First-principles data

| crystal | symmetry | case | method | ¹⁷O isotropic hyperfine coupling constant [MHz] | oxygen-17 anisotropic hyperfine constant b, defined by A∥ = a + 2b [MHz] | ¹⁷O quadrupole coupling constant [MHz] | nuclear quadrupole coupling asymmetry η | N↑ − N↓ in the atom's Voronoi cell [electrons] | atomic s spin population ρ_s (PAW sphere) [electrons] |
|---|---|---|---|---|---|---|---|---|---|
| quartz (SiO2) | P3221 | sulfur substitutional on oxygen, charge +1, spin 1/2, about C1 symmetry, nucleus: O with 2 Si at 1.59 to 1.63 Å, 2.87 Å from the atom with the most spin | HSE | -6.36 | -5.09 | -5.02 | 0.13 | 0.028 | 0.001 |